With r2SCAN+rVV10, we obtain for Ir4Sn5 (P-4c2) a formation energy of -0.23 eV/atom.
Calculations on Mg8Cd7ZnSe8S8 (Cm) with HSEsol yield a theoretical band gap with spin-orbit coupling of 2.30 eV, a density of 4.06 g/cm³ and an energy above competing phases of 60 meV/atom.
Calculations on Cs3InAs2 (Ibam) with r2SCAN+rVV10 yield a volume of 39.4 Å³/atom.
With RPBE, we obtain for CsMo6Te7(10-11) (R-3) a work function of 3.98 eV.
Calculations on phosphorus at an interstitial site (P_i) in MgZr4N5 (I4/m) with r²SCAN (remark: with one N atom pushed out of its site) yield a binding energy of one added P atom of -5.61 eV and a volume that one added P atom takes up of 22.0 Å³.
With r2SCAN+rVV10, we obtain for Ca6N3HCl2 (P-3m1) a shear modulus of 44 GPa and a Young's modulus of 108 GPa.
With r²SCAN, we obtain for Sr3Ti2O6 (I4/mmm) a volume of 13.9 Å³/atom.
Calculations on Y10OsAl3 (P63/mmc) with r²SCAN yield an energy of the cheapest swap of two unlike atoms of 0.65 eV.